We ran PBEsol+D3 on SrAuP (P213) and found that its computed E_g is 0.62 eV.

When BaNiSn2(11-20) surface (#166) (6.5 Å thick film) is calculated with HSE, the computed E_g is 0.00 eV.